Computed values

the gas-phase ion-pair formation e⁻ + SiMe2(NCO) → SiMe(NCO)⁺ + CH3⁻ + e⁻
functional: B2GP-PLYP-D3(BJ)//ωB97X-D3(BJ)
remark: not checked against measurements
thermochemical threshold energy at 0 K: 10.67 eV

gas-phase dissociation TaCl5(NCMe)⁻ → TaCl4(NCMe)⁻ + Cl, NCMe: acetonitrile
functional: ωB97M-V//ωB97X-D3(BJ)
remark: not checked against measurements
dissociation energy at 0 K: 4.09 eV

SiCl3N(CH3)2* → N(CH3)2* + SiCl3* reaction on silicon-terminated MnP-type RhSi(011) (axes b < a < c)
functional: harmonic transition-state theory on RPBE//rev-vdW-DF2
remark: further bonds break past the saddle
log10 of the backward rate constant in s⁻¹ (300 °C, per site at unit coverages): -2.1
log10 of the reaction probability per collision from the gas (300 °C): -16.2

F occupying the oxygen site in a-InGaZnO4, at the oxygen site bound to gallium at 1.84 and 1.88 Å and to zinc at 2.03 Å before defect formation
functional: HSE06 (relaxed in HSE06)
remark: a learned potential made the glass; not checked against measurements; one site in one model
reaction energy of filling the O vacancy (negative if favourable) (from ½F2, charge 0 when empty and +1 when filled, Fermi level at the conduction band minimum): -4.03 eV
reaction energy of filling the O vacancy (negative if favourable) (from ½F2, charge +2 when empty and +1 when filled, Fermi level at the conduction band minimum): -4.20 eV

gaseous InMe2(O2CH), name: (formato)dimethylindium
functional: PBE0-D3(BJ)//ωB97X-D3(BJ)
remark: not checked against measurements
vertical ionization energy: 9.66 eV
adiabatic ionization energy: 8.73 eV
adiabatic electron affinity (the anion is rearranged): 0.40 eV
anion vertical detachment energy (the anion is rearranged): 1.82 eV

a-HfO2-coated a-InGa3Zn2O8, added C atom (bonded to 1 H at 1.10 Å, 2 O at 1.39 to 1.42 Å and 1 Ga at 2.04 Å; 0.9 Å into the amorphous InGa3Zn2O8 from the interface) at C on O's site with added H (charge +3; 0.7 Å into the amorphous InGa3Zn2O8 from the interface) in a stack
functional: HSE
remark: one small model of the interface; includes a wider rearrangement of the stack; atoms move off their sites; a lower structure may be missing
intrinsic-atomic-orbital (IAO) charge of C (ground state): 0.00 e

gas-phase reaction SiF3(NCO) → SiF3 + NCO
functional: PBE0-D3(BJ)
remark: not checked against measurements
bond dissociation enthalpy at 298 K: 519.9 kJ/mol
reaction entropy at 298 K and 1 bar: 157 J/(mol K)

normal As–As bond in the vicinity of the In0.5Ga0.5As(001)/Al2O3 interface (In0.5Ga0.5As with As termination), 1.2 Å into the In0.5Ga0.5As from interface 2, the lower As-terminated (001) face of In0.5Ga0.5As against Al2O3, total charge 0, reaction: As-As + H2 → As-H + H-As
functional: HISS + transition-state theory with a kT/h prefactor
remark: one path at one site in one model; a higher saddle may be missing; more than one step, with one saddle converged; not checked against measurements
log10 of the zero-point-corrected forward rate per second (at 125 °C): 3.5
log10 of the zero-point-corrected forward rate per second (at 400 °C): 7.6
log10 of the zero-point-corrected reverse rate per second (at 125 °C): 1.0
log10 of the zero-point-corrected reverse rate per second (at 400 °C): 6.1

vapor-phase conversion of SiHCl3 and Al(C2H5)3 into SiCl3CH2CH3 and AlH(C2H5)2 by exchange of ligands
functional: ωB97X-D3(BJ)
Si-C distance (new bond in the first product): 1.84 Å
Si-C Mayer bond order (new bond in the first product): 1.13
Hirshfeld charge on the Si in the first product: 0.36 e
Al-H distance (new bond in the second product): 1.60 Å
Al-H Mayer bond order (new bond in the second product): 0.95
Hirshfeld charge on the Al in the second product: 0.54 e

gas-phase dissociative ionization e⁻ + AlCl2(SMe) → AlCl(SMe)⁺ + Cl + 2 e⁻
functional: CCSD(T)//ωB97X-D3(BJ)
remark: not checked against measurements
thermochemical threshold energy at 0 K: 12.26 eV

c-In2O3, Cu_In defect, ground-state configuration in each charge state
functional: HSE
remark: the spin is unsure; the supercell may bias an open shell's anisotropy; not checked against measurements
lowest principal value of the elastic dipole (positive if it expands the crystal) (charge +1, Fermi level at the valence band top): -8.3 eV
middle principal value of the elastic dipole (positive if it expands the crystal) (charge +1, Fermi level at the valence band top): -7.5 eV
highest principal value of the elastic dipole (positive if it expands the crystal) (charge +1, Fermi level at the valence band top): -4.8 eV

gas-phase dissociative ionization e⁻ + TeMe → Te + CH3⁺ + 2 e⁻
functional: B2GP-PLYP-D3(BJ)//ωB97X-D3(BJ)
remark: not checked against measurements
thermochemical threshold energy at 0 K: 11.96 eV

NiAl (space group Pm-3m), triaxial tension, σ1 = σ2 = σ3
functional: r²SCAN
remark: past the first instability in r2SCAN
lowest phonon frequency (over a small supercell's wavevectors without the translations, negative if imaginary, at 10% mean linear strain): -0.61 THz
lowest phonon frequency (over a small supercell's wavevectors without the translations, negative if imaginary, at 12% mean linear strain): -1.76 THz

lone copper adatom at a B step on Cu(111) whose edge has indium in every second site
functional: transition-state theory on RPBE with r2SCAN+rVV10's prefactor
remark: the same calculation in r2SCAN+rVV10 missed its lab check on barriers; the adatom is metastable, as it's lower once it enters or rearranges the surface; the added element's arrangement is assumed
rate per path of hopping along the step's foot (25 °C): 1.6e+07 s⁻¹
rate per path of hopping along the step's foot (100 °C): 1.8e+08 s⁻¹
rate per path of hopping along the step's foot (250 °C): 2.9e+09 s⁻¹
rate per path of hopping along the step's foot (400 °C): 1.4e+10 s⁻¹

an isolated pair of neutral C and Zn atoms, lowest electronic state found, spin-unrestricted
functional: scalar-relativistic r2SCAN
expectation value of S² (0.4 Å apart): 0.00
expectation value of S² (0.45 Å apart): 2.01
expectation value of S² (0.5 Å apart): 2.01
expectation value of S² (0.6 Å apart): 2.01
expectation value of S² (0.7 Å apart): 2.01
expectation value of S² (0.8 Å apart): 2.01

cyclo[CH2CH2CHCHCH](ad) → HCp(ad) + H(ad) step on the mixed Al/Sc termination of Al3Sc(111)
functional: harmonic transition-state theory on r2SCAN+rVV10//rev-vdW-DF2
remark: the same calculation in rev-vdW-DF2 missed its lab check on barriers
log10 of the forward rate constant in s⁻¹ (200 °C): 9.8
log10 of the forward rate constant in s⁻¹ (300 °C): 10.3
log10 of the forward rate constant in s⁻¹ (400 °C): 10.6
log10 of the backward rate constant in s⁻¹ (300 °C, per site at unit coverages): 7.6

layered hexagonal phase of GaN with an indium cation fraction of 41.7%, constrained to stay flat, stress-free, Ga28In20N48 SQS supercell, one configuration
functional: GGA-PBEsol
remark: not checked against measurements
lattice constant a: 3.479 Å
lattice constant c: 4.858 Å

layered hexagonal phase of ZnO with a magnesium cation fraction of 50%, constrained to stay flat, stress-free, Zn24Mg24O48 SQS supercell, one configuration
functional: r2SCAN+rVV10
mean Bader charge of Zn: 1.30 e
mean Bader charge of Mg: 1.74 e
mean Bader charge of O: -1.52 e

the reaction SiH2I* → SiH2* + I* on Ni/Si-terminated NiSi(010) (axes b < a < c)
functional: optB88-vdW//rev-vdW-DF2
remark: not checked against measurements
reaction energy (each species adsorbed separately): -0.76 eV

TMG on clean Ti(0001), adsorbed without dissociation, 0.84/nm²
functional: vdW-DF2
remark: the same calculation in r2SCAN+rVV10 missed its lab check; at best metastable, as a reacted form is lower in r2SCAN+rVV10
adsorption energy (negative if bound): -1.42 eV

WSe2 (2H, freestanding monolayer, 4% biaxial tension) with Cl in place of one Se atom
functional: rev-vdW-DF2
remark: depends on the cell's size; not checked against measurements
formation energy when neutral (from Cl2 gas and solid Se): 0.87 eV

the gas-phase dissociative electron attachment e⁻ + InHI → InH⁻ + I
functional: PBE0-D3(BJ)//ωB97X-D3(BJ)
remark: not checked against measurements
thermochemical threshold energy at 0 K: 1.37 eV

OSG (SiCOH) with one methyl group per Si atom (modeled as Si22C22O33H66), reaction Si-CH3 + HCl → Si-Cl + CH4 of one molecule with one Si-CH3 bond, at the top of the barrier for cleaving one typical 1.84 Å bond between the attacked Si center with 3 O and 1 C ligands and a leaving C connected to 3 H and 1 Si at 111, 111 and 111 degrees to that bond
functional: r2SCAN+rVV10
remark: the glass is a bond-switching model
Bader charge of the attacked Si: 3.15 e
Bader charge of the leaving C: -0.38 e
Bader charge of the molecule's Cl: -0.70 e
Bader charge of the transferred H: 0.08 e

bare Co(0001) surface, Al atom (in CH3Al; bonded to C, and to 3 Co of the surface) of reacted AlMe2Cl (split into CH3Al (on Co), CH3 (on Co) and Cl (on Co)), θ = 1.19 nm⁻²
functional: RPBE ΔSCF on r2SCAN+rVV10 geometries
remark: not checked against measurements; other products may be lower
core-level Al 2p3/2 binding-energy shift (relative to Al bonded to 2 C and Cl in gaseous AlMe2Cl, after adding the adsorbate-free surface's work function): -3.05 eV

β-Si3N4 (space group P63/m), (C_N + C_Si) complex, charge +2, spin 1/2, on the N site with 3 Si at a mean 1.73 Å, about Cs symmetry, nucleus: C with 1 N at 1.44 Å, 1 C at 1.47 Å and 1 Si at 1.95 Å, part of the defect and with the most spin
functional: r2SCAN on HSE06 geometries
net spin on the atom (in its Voronoi cell): 0.766 electrons

wurtzite-structure AlN with an overall cation-site La fraction of 8.33% and the dopants placed only in every other basal plane, Al44La4N48 periodic cell, no epitaxial constraint, relaxed lattice
functional: HSE
remark: the same calculation in r2SCAN+rVV10 missed its lab check
electromechanical coupling kt²: 4.8 %

gas-phase reaction SiMe3(acac) → SiMe3 + acac, acac: acetylacetonato
functional: a collision-limit estimate on r2SCAN-D4//PBE0-D3(BJ)
remark: not checked against measurements
log10 of an upper bound on the high-pressure rate constant in s⁻¹ (200 °C): -22.3
log10 of an upper bound on the high-pressure rate constant in s⁻¹ (300 °C): -14.9
log10 of an upper bound on the high-pressure rate constant in s⁻¹ (400 °C): -9.7

gas-phase dissociative electron attachment e⁻ + InH2(NEt2) → InH(NEt2)⁻ + H
functional: B2GP-PLYP-D3(BJ)//ωB97X-D3(BJ)
remark: not checked against measurements
thermochemical threshold energy at 0 K: 1.31 eV

gas-phase reaction CHCF → CHC + F
functional: optB88-vdW//PBE0-D3(BJ)
remark: not checked against measurements
reaction enthalpy at 298 K: 567.4 kJ/mol

5-layer stack of MoS2 in AbA BcB CbC BcB AbA stacking, site order: bottom to top, uppercase = anion
functional: r2SCAN+rVV10
lattice constant (fixed at the lone layer's): 3.171 Å

S substitution for Si at the (101) TB of C54 TiSi2, boundary solute density of one atom per 0.80 nm², a, b and c assigned from shortest to longest axis
functional: r²SCAN
remark: not checked against measurements; the host has moments that may be an artifact
Rice-Wang change in the work of separation per solute atom (negative if embrittling) (solute at its most stable site on either fracture surface): -2.27 eV
change in the work of separation per area (solute at its most stable site on either fracture surface): -0.45 J/m²
free-surface segregation energy from a substitutional site in bulk TiSi2 (negative if bound) (solute at its most stable site on either fracture surface): -2.10 eV

gaseous Al(Me-amd), name: (N,N'-dimethylacetamidinato)aluminium
functional: ωB97M-V//ωB97X-D3(BJ)
remark: not checked against measurements; the ion is at best metastable; a dipole-bound anion wouldn't show in this basis
adiabatic electron affinity: -0.45 eV